{"compound": "LaGaAsBi", "space_group": "C2221, No. 20", "system": "at a pressure of 2 GPa", "method": "v2-sregTM", "electronic DOS in a window of about ±0.2 eV centered on the Fermi energy [states/eV per atom]": 0.077}
{"compound": "RbV2S2O", "space_group": "P4/mmm", "method": "hybrid DFT (HSE06)", "volume [Å3/atom]": 19.0}
{"compound": "FeN (iron mononitride)", "space_group": "F-43m, No. 216", "system": "at the lattice parameters of ZnN", "method": "DFT (r2SCAN)", "electronic DOS in a window of about ±0.2 eV centered on the Fermi energy [states/eV per atom]": 0.777, "mean Fermi speed [10⁵ m/s]": 3.874, "spin polarization near E_F [%]": -0.61, "largest local spin magnetic moment μ_spin [μ_B]": 3.533}
{"compound": "MnCoGe", "space_group": "P63/mmc, No. 194", "system": "under uniaxial strain of -0.75% in the [11-20] direction", "method": "MACE-MPA-0 (machine-learned potential)", "volume [Å3/atom]": 12.6}